Calculated properties

crystal & symmetry & case & method & remark & result \\
\hline
Ni3Pd2GeSi3 (010) surface & Amm2 & slab thickness = 21.5 Å & HSEsol & - & vacuum work function 4.9 eV \\
AgMgBa (100) surface & P4/nmm & slab thickness = 9.4 Å & PBEsol & - & surface energy σ 0.6 J/m^2 \\
Sn3Zn3Zr2 & Pmmm & - & PBEsol & - & calculated bandgap energy 0.0 eV \\
Fe2Pt & Pnma & neutral B interstitial, 24-atom cell & PBEsol & - & mean density of states in a window of roughly ±0.4 eV centred on EF 1.017 states/eV per atom; spin polarisation of the electronic states near the Fermi level -25.95 %; total spin magnetic moment of the cell 43.12 Bohr magnetons; largest local spin magnetic moment μ_spin 2.741 Bohr magnetons \\
orthorhombic perovskite GaYO3 (001) surface & - & slab thickness = 7.9 Å & HSE03+SOC & - & calculated Eg^dir 4.116 eV \\
AlFeMnW (110) surface & F-43m & slab thickness = 4.1 Å & SOGGA & - & total magnetic moment per atom 0.5 μB per atom \\
MgCd7Te8 & Fmm2 & neutral Te vacancy (site 1 of 4), 32-atom cell & HSE06 & - & calculated width of the largest electronic gap close to EF 1.782 eV; calculated occupied-unoccupied gap 1.782 eV \\
Rb2AgAuH6 & I4/mmm & neutral Ag vacancy, 40-atom cell, from the pure elements & MACE-MPA-0 (machine-learned potential) & - & E_f 0.7 eV \\
Ba2Au3AgGa4 & C222 & - & PBEsol & - & mean density of states in a window of roughly ±0.4 eV centred on EF 0.537 states/eV per atom \\
WVS4 & P-3m1 & Sc substituting for V, 1 in 6 & rVV10 & - & mean density of states in a window of roughly ±0.4 eV centred on EF 0.254 states/eV per atom; spin polarisation of the electronic states near the Fermi level -1.11 %; total spin magnetic moment of the cell 3.755 Bohr magnetons; largest local spin magnetic moment μ_spin 0.796 Bohr magnetons \\
Pd3NiSb8 & R-3 & neutral C interstitial, 24-atom cell & r2SCAN+SOC & - & mean density of states in a window of roughly ±0.4 eV centred on EF 0.367 states/eV per atom \\
wurtzite aluminum phosphide (11-20) surface & - & slab thickness = 3.9 Å & r2SCAN & - & VBM depth below vacuum 6.2 eV \\
Rb2LiCrBr6 & P-3m1 & - & PET-OMat-S+D3(BJ) (machine-learned potential) & - & atomic volume 29 Å3/atom \\
ZrNiGe & P4/nmm & (001) surface, 12.8 Å film & PBEsol & - & surface energy σ 1.6 J/m^2 \\
CdCaPH & P63mc & neutral missing Cd atom (v_Cd), supercell size: 32 atoms, reference: pure elements & r2SCAN & - & E_f 3.2 eV \\
PdPt4MnAs & P4/mmm & neutral antisite Pt on the Pd sublattice (Pt_Pd), calculated in a cell of 28 atoms & r2SCAN & - & mean radial shift ⟨Δr⟩ of the defect's first neighbours (negative if inward) 0.001 Å; maximum host-atom displacement 0.012 Å \\
TiZr2Te6 & C2/m & - & rMS-RPBEl & - & mean density of states in a window of roughly ±0.2 eV centred on EF 0.316 states/eV per atom \\
RhNb & - & (001) slab, approximately 11 Å thick, with Ta on the outermost Nb sites & HSE06 & - & mean density of states in a window of roughly ±0.2 eV centred on EF 0.509 states/eV per atom \\
ordered Sn0.125Ge0.75Si0.125 & I-4 & - & r2SCAN & - & cell length a 5.761 Å; c-axis lattice parameter 11.46 Å \\
Ni4Co (110) surface & I4/m & slab thickness = 11.6 Å & PBEsol & - & surface energy σ 2.9 J/m^2 \\
Mg3Au2In & Pmc21 & (110) surface, 7.9 Å film & HSE06 & doubtful & mean density of states in a window of roughly ±0.2 eV centred on EF 0.315 states/eV per atom \\
Hf3SSe3Te2 & Cm & - & r2SCAN+D3(BJ) & - & E_form -1.4 eV/atom \\
La2RhSi3 & P6/mmm & neutral Si interstitial, 24-atom cell & r2SCAN & - & mean density of states in a window of roughly ±0.4 eV centred on EF 0.363 states/eV per atom \\
Ga2RhSr6 & P-62m & - & HSE06 & - & calculated bandgap energy 0.0 eV \\
Ni2IrSb6 & P-31m & - & SOGGA & - & mean density of states in a window of roughly ±0.4 eV centred on EF 0.311 states/eV per atom \\
ordered Hf0.5Ti0.5Se1.25Te0.75 & Pm & freestanding sheet, thickness of 3 layers & r2SCAN & - & mean density of states in a window of roughly ±0.2 eV centred on EF 0.255 states/eV per atom \\
Ti2Ga5 & P4/mbm & (100) surface, 4.5 Å film & HSE06 & doubtful: it includes the strain energy of another functional's geometry & surface energy σ 1.7 J/m^2 \\
silver(II) hexafluoroantimonate & P-1 & freestanding sheet, thickness of 2 layers & rVV10 & - & cleaving energy 0.3 J/m^2 \\
Mg4Y3Cu2 & C2/m & (001) surface, 7.6 Å film & MS1 & doubtful: it includes the strain energy of another functional's geometry & surface energy σ 0.8 J/m^2 \\
InSrP (100) surface & P4/nmm & slab thickness = 4.3 Å & TM & doubtful: it includes the strain energy of another functional's geometry & surface energy σ 0.8 J/m^2 \\
MnCa5Se6 & C2/m & As substituting for Se (As_Se) (site 2 of 2), 1-in-18 replacement & r2SCAN & - & cell length a 7.170 Å; cell parameter along the b axis 12.42 Å; c-axis lattice parameter 7.173 Å; average distance from the dopant site to its 6 nearest neighbors 2.913 Å; ΔV/V (per-atom volumes) -0.157 % \\
lithium orthotantalate & Pmn21 & - & r2SCAN & - & E_form -2.7 eV/atom \\